CoO$_{2}$Zn in P3m1, trigonal
functional: r2SCAN+rVV10
enthalpy of formation: -1.38 eV per atom